Sr6MgW4O18 (P1, #1)
functional: r2SCAN+U
valence-band separation Ev1 − Ev2: 1.97 eV

La3AuO6 (P2/m, #10)
functional: r2SCAN
valence-band separation Ev1 − Ev2: 0.15 eV

indium selenide iodide (InSeI) (P3m1, #156)
functional: r2SCAN+rVV10
valence-band separation Ev1 − Ev2: 0.01 eV

RbAg3Cd4F12 (Im-3, #204)
functional: r2SCAN
valence-band separation Ev1 − Ev2: 0.00 eV

NaRa2NpO6 (Fm-3m)
functional: r2SCAN
valence-band separation Ev1 − Ev2: 0.00 eV

Na2In2S3 (C2/m, #12)
functional: r2SCAN
valence-band separation Ev1 − Ev2: 0.72 eV

Sr7Hf(BO3)6 (R-3, #148)
functional: r2SCAN
valence-band separation Ev1 − Ev2: 0.00 eV

Zn2(SO3)(SO4) (P-1, #2)
functional: r2SCAN
valence-band separation Ev1 − Ev2: 0.06 eV

RbTl(CO3)2 (C2/c, #15)
functional: r2SCAN
valence-band separation Ev1 − Ev2: 0.00 eV

CsBaVS4 (Pnma, #62)
functional: r2SCAN+rVV10
valence-band separation Ev1 − Ev2: 0.00 eV

LiAg2(BF4)F2 (P1, #1)
functional: r2SCAN
valence-band separation Ev1 − Ev2: 0.39 eV

Li4Tb3ErS8 (R-3m, #166)
functional: r2SCAN
valence-band separation Ev1 − Ev2: 0.06 eV

CsRbSiSe3 (C2/m, #12)
functional: r2SCAN+rVV10
valence-band separation Ev1 − Ev2: 0.08 eV

Na3(CO3)Cl (R-3c)
functional: r2SCAN
valence-band separation Ev1 − Ev2: 0.06 eV

Li3Sm2DySe6 (C2/m, #12)
functional: r2SCAN
valence-band separation Ev1 − Ev2: 0.09 eV

LiAg5Cl6 (C2/m, #12)
functional: r2SCAN
valence-band separation Ev1 − Ev2: 0.03 eV

Cs5Cu3I2Cl6 (Cmcm, #63)
functional: r2SCAN+rVV10
valence-band separation Ev1 − Ev2: 0.00 eV

K2PbBr4 (Cmmm, #65)
functional: r2SCAN+rVV10
valence-band separation Ev1 − Ev2: 0.81 eV

NaLiCd2F6 (R3)
functional: r2SCAN
valence-band separation Ev1 − Ev2: 0.00 eV

K2Tl2P2S6 (C2/m, #12)
functional: r2SCAN+rVV10
valence-band separation Ev1 − Ev2: 0.05 eV

Cu2SnCl6 (R-3, #148)
functional: r2SCAN+rVV10
valence-band separation Ev1 − Ev2: 0.00 eV

GeOSe (P-4, #81)
functional: r2SCAN
valence-band separation Ev1 − Ev2: 0.00 eV

kovdorskite (Mg2(PO4)(OH)·3H2O)
functional: r2SCAN
valence-band separation Ev1 − Ev2: 0.00 eV

Ba5SnBi2 (Pnma)
functional: r2SCAN+rVV10
valence-band separation Ev1 − Ev2: 0.00 eV

Na2Ag2ThSe4 (C2/m, #12)
functional: r2SCAN+rVV10
valence-band separation Ev1 − Ev2: 0.47 eV

Ba3CaTe4 (Cmmm, #65)
functional: r2SCAN+rVV10
valence-band separation Ev1 − Ev2: 0.00 eV

MgPtSc2O6 (R-3, #148)
functional: r2SCAN
valence-band separation Ev1 − Ev2: 0.57 eV

C15H8O4 (P-1)
functional: r2SCAN+rVV10
valence-band separation Ev1 − Ev2: 0.25 eV

CsSbS6 (P21/c, #14)
functional: r2SCAN+rVV10
valence-band separation Ev1 − Ev2: 0.00 eV

potassium scandium double tungstate (KScW2O8) (C2/c, #15)
functional: r2SCAN
valence-band separation Ev1 − Ev2: 0.08 eV

(N2H5)4(P4O12) (P-1, #2)
functional: r2SCAN+rVV10
valence-band separation Ev1 − Ev2: 0.07 eV

Ba2PaP3 (C2/m, #12)
functional: r2SCAN+rVV10
valence-band separation Ev1 − Ev2: 0.16 eV